Simulation summary

SOGGA gives InAl$_{2}$C (indium aluminum carbide) [P6$_{3}$/mmc] a mean density of states in a window of roughly ±0.4 eV centred on E$_{F}$ of 0.176 states/eV per atom.
DFT-r2SCAN gives Be substituting for As in TaAs [I41md] (1 in 18) an a-axis lattice constant of 3.439 angstrom, a c of 11.64 angstrom, a doped-site bond distance d$_{avg}$, averaged over the 6 nearest neighbours of 2.567 angstrom and an atomic volume change ΔΩ/Ω$_{0}$ of -0.837 %.
DFT-PBEsol predicts that the (001) surface of BiTeS [C2/m] (22.5 Å film) has an electron affinity (EA) of 4.4 eV.
DFT-r2SCAN gives V6Pb2O [P-3m1] a density of 9.290 g cm⁻³, an average nearest-neighbour interatomic distance of 2.201 angstrom, an a-axis lattice constant of 5.816 angstrom, a c of 4.492 angstrom and a mean nearest-neighbour distance of V of 2.014 angstrom.
revPBE0 gives Cd6HgS5Se2 [R3m] a calculated largest spacing between adjacent energy levels near the Fermi level of 1.815 eV and a calculated highest occupied to lowest unoccupied eigenvalue gap of 1.815 eV.
In the lab, bulk Ga (phase not stated) shows a band gap of 0 eV (a metal, no gap). PBEsol+D3 gives the elemental gallium-III (101) surface (9.5 Å film) a calculated band gap E$_{g}$ of 0.0 eV.
DFT-PBEsol gives LiCd$_{2}$GaS$_{4}$ (lithium cadmium gallium sulfide) [I$\bar{4}$2m] a directional harmonic mean hole mass ⟨1/m$_{h}$*⟩⁻¹ of 0.460 m_e, an isotropic shear modulus μ (Hill approximation) of 18.87 GPa, a Young's modulus (Voigt–Reuss–Hill average) of 50.58 GPa, a C$_{11}$ of 68.68 GPa, a C$_{12}$ of 42.67 GPa and a C$_{13}$ of 46.80 GPa.
DFT-r2SCAN gives a free-standing 2D crystal of Nb$_{2}$Se$_{3}$ (niobium selenide) [P3m1] (3 layers) a mean density of states in a window of roughly ±0.2 eV centred on E$_{F}$ of 0.458 states/eV per atom.
DFT-r2SCAN gives a Ni dopant on a Si site in titanium disilicide (TiSi$_{2}$) [P3$_{2}$12] (1 in 18) a mean density of states in a window of roughly ±0.4 eV centred on E$_{F}$ of 0.518 states/eV per atom.
DFT-r2SCAN gives the (100) surface of Co$_{2}$Pd$_{6}$Ni intermetallic [Fmmm] (5.7 Å film) a workfunction of 4.7 eV.
DFT-HSE06 gives delafossite CuLaO$_{2}$ a calculated largest spacing between adjacent energy levels near the Fermi level of 3.867 eV and a calculated highest occupied to lowest unoccupied eigenvalue gap of 3.867 eV.
DFT-HSE06 gives Al4As3Sb [I-42m] a calculated largest spacing between adjacent energy levels near the Fermi level of 1.781 eV and a calculated highest occupied to lowest unoccupied eigenvalue gap of 1.781 eV.
PET-OMat-S (machine-learned potential) predicts that a C dopant on a Si site (next to 8 Mo and 2 Si) in pentamolybdenum trisilicide (Mo$_{5}$Si$_{3}$) [C2/c] (1 in 12) has a ΔE$_{sub}$ of 2.8 eV.
optB88-vdW gives a Bi dopant on a Sb site in SnAg$_{2}$SbTe$_{4}$ [P2/m] (1 in 4) (remark: doubtful: it includes the strain energy of another functional's geometry) a ΔE$_{sub}$ of -0.2 eV.
Hartree-Fock predicts that Cu7IrAl8O16 [C2/m] (close pair) (remark: doubtful: it includes the strain energy of another functional's geometry) has a defect–defect interaction energy (negative if attractive) of 1.115 eV.
DFT (LDA) predicts that the (110) surface of Nb2IrPd [P4/mmm] (4.0 Å film) has a calculated band gap E$_{g}$ of 0.0 eV.